Y3O4Br (Cmcm) / r²SCAN+rVV10 / crystallographic density D_x 4.98 g/cc / decomposition energy (negative if stable) 3 meV/atom / crystal binding energy relative to isolated atoms 6.91 eV/atom
La2NbSiN5 (Ima2) / G0W0 with the Wannier-Mott model (from r²SCAN) (remark: estimated for the indirect exciton, with the direct one at 1.93 eV, and with the binding by the Wannier-Mott model) / computed G0W0+BSE optical gap 1.82 eV